Calculated properties

crystal & space group & method & result \\
\hline
ZrBi2 & I4/mcm & r²SCAN+rVV10 & unscreened free-carrier plasma energy ħω_p 2.00 eV; minimum unscreened plasma energy over polarizations 1.76 eV; lowest plasmon frequency 16.57 eV; α_s (opaque sample) 43 %; fraction of daylight transmitted by a 10-nm-thick film 15 %; spectral extent of optical hyperbolicity 0.00 eV \\
Ni3Cu3In2 & Pmmm & r²SCAN & spectral extent of optical hyperbolicity 0.00 eV; average interband dielectric loss factor ε″ over the 800–2500 nm band 36 \\
ErNi2Ge2 & I4/mmm & r²SCAN & N(E_F) 0.60 per eV per atom \\
NbO(AsO4) & Pna21 & HSE & computed bandgap energy 4.39 eV \\
Sc2WRh5B2 & P4/mbm & r²SCAN & N(E_F) 0.58 per eV per atom \\
NiIr2Cu & I-4m2 & r²SCAN & density of states at the Fermi energy including spin-orbit interaction 0.91 per eV per atom; atomization energy per atom with SOC 5.26 eV per atom \\
La6C2O3N & C2/m & r²SCAN & average QTAIM charge of La 1.71 e; average QTAIM charge of C -2.03 e; average QTAIM charge of O -1.46 e; average QTAIM charge of N -1.84 e \\
Mn2PS6 & P-31m & r²SCAN+rVV10 & Neel temperature 479 K; mean-field critical temperature 855 K; paramagnetic Curie temperature θ_p 855 K; magnon energy bandwidth 290 meV \\